{"formula": "Si: silicon with 1 F and 2 Si added, structure ef6394", "xc": "PBEsol", "energy from the start [eV]": -0.76}
{"formula": "HfO2: polar orthorhombic HfO2 with 1 O, 1 Y and 2 H added, and 1 Hf removed, in charge state +1, structure 6b09b7", "xc": "PBEsol", "energy from the start [eV]": -0.42}